| Crystal | Case | Functional | Remark | Share of the conduction band minimum on layer 1 from the bottom [%] | Share of the conduction band minimum on layer 2 from the bottom [%] | Share of the conduction band minimum on layer 3 from the bottom [%] | Share of the conduction band minimum on layer 4 from the bottom [%] |
|---|---|---|---|---|---|---|---|
| 4-layer stack of MoSi2N4 in AbBcBbA BcCaCcB CaAbAaC BcCaCcB stacking | anion positions in capital letters, lowest atomic plane first | HSE06 on r²SCAN+rVV10 geometries | not checked against measurements | 0.00 | 0.00 | 100 | 0.00 |